We ran a photodiode's simulation (drift-diffusion, with HSE06's gap and AMSET on r2SCAN's bands) on KCeAuS3 in Cmcm and found that its saturation current density is 18.7 A/cm².